DFT results

LDA gives CoPd3 in Cmmm a net magnetic moment of 0.73 μB per atom. When CoPd3 (phase not stated) is measured, the saturation moment per atom is 0.85 μB (extrapolated to 0 K and infinite field, magnetic induction).

HSE06 predicts that In4TeS3 in Pm has a computed band gap of 1.70 eV.

HSE06 gives W2MoCo in R-3m a net magnetic moment of 0.46 μB per atom.

HSE06+D3 gives C27H20OS2 in P-1 a computed band gap of 2.55 eV.

GW (G₀W₀@r2SCAN) predicts that K2TeBrCl5 in I4mm has a computed smallest direct gap of 4.327 eV.

LDA predicts that Pb3S4 in Pbam has a computed band gap of 0.00 eV.

r²SCAN gives GaAl3BP5 in R3m a formation energy of -0.47 eV per atom.

RPA@r2SCAN gives TiCoAl2 in P4/mmm a formation energy of -0.44 eV per atom.

r²SCAN gives Cd7S5Se2 in C2/m a volume of 21.1 Å³ per atom.

GGA-PBEsol gives BaLaAlO4 in Imma a mean electron effective mass of 0.59 electron masses.

rev-vdW-DF2 predicts that Hf4ZrSe5Te5 in P3m1 has a density of states within about 0.4 eV of the Fermi level of 0.263 states/eV per atom.

r2SCAN+rVV10 predicts that PbSb2S4 in R-3m has a mean electron effective mass of 0.24 electron masses.